DFT results

Q: What does r2SCAN+rVV10 give for CdPuCl6 in C2/m?
A: The energy of formation is -1.8 eV/atom.